Calculated properties

Na2ScInBr6 (space group R3) / LDA / volume 29 Å³ per atom
AgGa2Al5 (space group Fmmm) / HSE / calculated band gap 0.0 eV
Ag2CdSiTe4 (space group I-42m), cell parameters taken from Ag2CdGeTe4 / r²SCAN / lowest optical phonon at the zone centre (negative if imaginary) 30.76 cm⁻¹
Li4AgNI2 (space group Immm) / r²SCAN (remark: doubtful) / hole mass (harmonic mean over directions) 1.161 m_e
LaZnSi (space group P-6m2), +3% (0001) biaxial strain, out-of-plane dimension fixed / HSE / density of states within about 0.2 eV of the Fermi level 0.501 states/eV per atom / mean Fermi velocity 4.700 10⁵ m/s / energy relative to the unstrained cell 25.95 meV/atom / mean in-plane stress, positive in tension 5.729 GPa
YMoN3 (space group Ama2), +1.5% (010) biaxial strain, out-of-plane dimension fixed / r²SCAN / energy relative to the unstrained cell 6.827 meV/atom / mean in-plane stress, positive in tension 4.800 GPa
TaTi3C4 (space group Cmmm) / SCAN+rVV10 / formation energy -1.0 eV per atom
Zn5S4Te (space group P3m1), uniaxially strained by -3% along [1-100], zero transverse strain / HSE / calculated smallest direct gap 0.938 eV / energy relative to the unstrained cell 6.949 meV/atom / uniaxial stress, positive in tension -3.487 GPa